Calculations on substitutional Ag on the Ti site in tetragonal STO (charge 0, spin 1/2, about C1 symmetry, nucleus: Sr with 12 O at 2.57 to 2.95 Å, 3.39 Å from the atom with the most spin, mean of 2 alike) with r2SCAN on HSE06 geometries (remark: this charge is never the stable one; some of the distortion may be the host's own; the isotropic part lacks core polarization) yield an a_iso(⁸⁷Sr) of 1.35 MHz and a dipolar hyperfine coupling constant T of ⁸⁷Sr (A∥ = a_iso + 2T) of -0.02 MHz. With DD-PBE0 on HSE06 geometries, we obtain for substitutional Sr on the Zr site in m-zirconium dioxide (charge -1, spin 1/2, about C1 symmetry, nucleus: Sr with 7 O at 2.29 to 2.49 Å, part of the defect, 2.38 Å from the atom with the most spin) (remark: this charge is never the stable one; the isotropic part lacks core polarization) an a_iso(⁸⁷Sr) of -16.5 MHz and a dipolar hyperfine coupling constant T of ⁸⁷Sr (A∥ = a_iso + 2T) of -5.29 MHz. Calculations on Sr on Hf's site next to Sr on Hf's site in HfO2 (Pca21) (charge -1, spin 1/2, about C1 symmetry, nucleus: Sr with 8 O at 2.31 to 3.12 Å, part of the defect, 3.35 Å from the atom with the most spin) with HSE (remark: the electron may be partly the host's own; the isotropic part lacks core polarization) yield an a_iso(⁸⁷Sr) of 0.02 MHz and a dipolar hyperfine coupling constant T of ⁸⁷Sr (A∥ = a_iso + 2T) of -0.05 MHz.